Simulation summary

1T-NbS2; OFR2; DOS near EF (about ±0.2 eV): 0.620 states/eV per atom; avg. Fermi velocity vF: 4.330 10⁵ m/s